Simulation summary

At the r2SCAN on HSE06 geometries level, a defect pair of an interstitial H atom and Al-site Ge in wurtzite AlN (charge +1, spin 1/2, about Cs symmetry, nucleus: N with 4 Al at 1.88 to 1.90 Å, 2.29 Å from the atom with the most spin, mean of 2 alike) (remark: this charge is never the stable one) shows a ¹⁴N nuclear quadrupole coupling constant of 0.10 MHz and a ∫(ρ↑ − ρ↓) dV over the atom's Voronoi cell of 0.066 electrons.